DFT results

Ti2V2Ir (I4/mmm), (101) surface, 11.9 Å film
functional: r²SCAN
density of states within about 0.2 eV of the Fermi energy: 0.937 states/eV per atom

GaAl4As4Sb (I-4m2), (100) surface, 4.1 Å film
functional: r2SCAN+rVV10
CBM depth below vacuum: 3.63 eV